Simulation summary

baddeleyite-type hafnium oxide, defect pair of Sc incorporated on the Hf sublattice and an interstitial Cu atom, N↑ − N↓ equivalent to 1 μB at q = -1 and 0 μB at q = -2 by HISS (remark: one charge is never the lowest (negative U); such values missed their lab check) => lattice relaxation energy in charge state -1, starting from the relaxed structure of charge state -2 1.06 eV, dimensionless Huang–Rhys coupling constant S for the defect relaxing in charge state -1 from its charge -2 geometry 29, ħω_eff, charge state q = -1, along the -1/-2 configuration coordinate 31 meV, lattice relaxation energy in charge state -2, starting from the relaxed structure of charge state -1 1.01 eV, dimensionless Huang–Rhys coupling constant S for the defect relaxing in charge state -2 from its charge -1 geometry 26, ħω_eff, charge state q = -2, along the -1/-2 configuration coordinate 32 meV
4H-silicon carbide (P6_3mc, hexagonal), defect pair of a C-on-Si antisite defect and P incorporated on the Si sublattice, Si_k–Si_k site pair, M(q = +1) = 0 μ_B, M(q = 0) = 1 μ_B by DD-r2SCAN (remark: one charge is never the lowest (negative U); such values missed their lab check) => lattice relaxation energy in charge state +1, starting from the relaxed structure of charge state 0 1.19 eV, dimensionless Huang–Rhys coupling constant S for the defect relaxing in charge state +1 from its charge 0 geometry 17, ħω_eff, charge state q = +1, along the +1/0 configuration coordinate 69 meV, ħω_eff, charge state q = 0, along the +1/0 configuration coordinate 47 meV, emission linewidth at 0 K for hole capture by the 0 charge state 0.39 eV
α-alumina, defect pair of N incorporated on the O sublattice and an O vacancy defect, N↑ − N↓ equivalent to 0 μB at q = +1 and 1 μB at q = 0 by HSE06 (remark: such values missed their lab check) => lattice relaxation energy in charge state +1, starting from the relaxed structure of charge state 0 1.50 eV, dimensionless Huang–Rhys coupling constant S for the defect relaxing in charge state +1 from its charge 0 geometry 25, ħω_eff, charge state q = +1, along the +1/0 configuration coordinate 52 meV, lattice relaxation energy in charge state 0, starting from the relaxed structure of charge state +1 1.52 eV, dimensionless Huang–Rhys coupling constant S for the defect relaxing in charge state 0 from its charge +1 geometry 25, ħω_eff, charge state q = 0, along the +1/0 configuration coordinate 52 meV
aluminum nitride, defect pair of Ca incorporated on the Al sublattice and an Al vacancy defect, N↑ − N↓ equivalent to 0 μB at q = 0 and 1 μB at q = -1 by DD-r2SCAN (remark: a lower electronic state was found; such values missed their lab check) => lattice relaxation energy in charge state 0, starting from the relaxed structure of charge state -1 1.18 eV, dimensionless Huang–Rhys coupling constant S for the defect relaxing in charge state 0 from its charge -1 geometry 17, ħω_eff, charge state q = 0, along the 0/-1 configuration coordinate 62 meV, lattice relaxation energy in charge state -1, starting from the relaxed structure of charge state 0 1.20 eV, dimensionless Huang–Rhys coupling constant S for the defect relaxing in charge state -1 from its charge 0 geometry 19, ħω_eff, charge state q = -1, along the 0/-1 configuration coordinate 58 meV
ordered Hf0.5Zr0.5O2 (Pc, monoclinic), defect pair of W incorporated on the Hf sublattice and an interstitial H atom, spin-polarized, total moment 1 μB at charge state +2 and 2 μB at charge state +1, not the lowest-energy structure but a metastable one at charge state +2 by HISS (remark: the pair isn't bound at some charges; such values missed their lab check) => lattice relaxation energy in charge state +2, starting from the relaxed structure of charge state +1 0.97 eV, dimensionless Huang–Rhys coupling constant S for the defect relaxing in charge state +2 from its charge +1 geometry 15, ħω_eff, charge state q = +2, along the +2/+1 configuration coordinate 57 meV, lattice relaxation energy in charge state +1, starting from the relaxed structure of charge state +2 0.96 eV, dimensionless Huang–Rhys coupling constant S for the defect relaxing in charge state +1 from its charge +2 geometry 16, ħω_eff, charge state q = +1, along the +2/+1 configuration coordinate 55 meV
wurtzite GaN (P63mc), P on N's site next to Sc on Ga's site, net spin 1 μB at charge +1 and 0 μB at charge 0 by HSE06 (remark: the pair isn't bound at some charges; from an extrapolated curve; such values missed their lab check) => lattice relaxation energy in charge state +1, starting from the relaxed structure of charge state 0 0.44 eV, dimensionless Huang–Rhys coupling constant S for the defect relaxing in charge state +1 from its charge 0 geometry 11
silicon, defect pair of N at a substitutional site and an interstitial O atom, N↑ − N↓ equivalent to 0 μB at q = +1 and 1 μB at q = 0 by r2SCAN (remark: such values missed their lab check) => lattice relaxation energy in charge state +1, starting from the relaxed structure of charge state 0 0.17 eV, dimensionless Huang–Rhys coupling constant S for the defect relaxing in charge state +1 from its charge 0 geometry 6.4, ħω_eff, charge state q = +1, along the +1/0 configuration coordinate 26 meV, lattice relaxation energy in charge state 0, starting from the relaxed structure of charge state +1 0.52 eV, dimensionless Huang–Rhys coupling constant S for the defect relaxing in charge state 0 from its charge +1 geometry 25, ħω_eff, charge state q = 0, along the +1/0 configuration coordinate 21 meV
rutile titanium dioxide, Ga incorporated on the Ti sublattice, N↑ − N↓ equivalent to 1 μB at q = 0 and 0 μB at q = -1 by DD-r2SCAN (remark: depends on the cell's size; from an extrapolated curve; such values missed their lab check) => lattice relaxation energy in charge state 0, starting from the relaxed structure of charge state -1 1.17 eV, dimensionless Huang–Rhys coupling constant S for the defect relaxing in charge state 0 from its charge -1 geometry 35